DFT results

HSE06//r²SCAN+rVV10 run on Si0.5Ge0.5(100) with 19.6 O atoms per nm² adsorbed onto its 2×1 phase of doubly Cl-occupied dimers (one Cl on each atom), removal of one surface atom as SiO(g), 1.23 nm² surface cell (remark: not checked against measurements; a rebuilt layer, which a real surface needn't reach; an upper bound; one random arrangement of the alloy) finished: removal energy (at the easiest site found, with any ligands taken from the surface) = 6.21 eV
RPBE//r²SCAN+rVV10 run on initially clean Ge(100)-p(2×2) with buckled dimers after adsorption of 9.4 N atoms per nm², removal of one surface atom as Ge(g), 1.28 nm² surface cell (remark: not checked against measurements; a rebuilt layer, which a real surface needn't reach; an upper bound) finished: removal energy (at the easiest site found, with any ligands taken from the surface) = 4.18 eV